Computed values

With r2SCAN+rVV10, we obtain for Hg$_{3}$H$_{2}$As$_{2}$O$_{8}$ (space group C2/c) a cell volume per atom of 13.3 Å³ per atom.
Calculations on PaCoP (space group P$\bar{3}$m1) with r2SCAN yield a cell volume per atom of 16.4 Å³ per atom.